First-principles data

Calculations on an interstitial C atom close to the interface between SiO<sub>2</sub> and 4H-SiC(11-20) (d = 0.7 Å into a-SiO<sub>2</sub> (interface 2), coordination 1 C + 1 O for charge +2 and 1 O + 2 Si for charge -2) with TASK (remark: one site in one model; a metastable level in HSE06; includes a wider rearrangement of the stack; the same calculation in HSE06 missed its lab check) yield a thermodynamic transition level ε(+2/+1) relative to the 4H-SiC valence band maximum of 1.33 eV and a thermodynamic transition level ε(+1/0) relative to the 4H-SiC valence band maximum of 0.12 eV.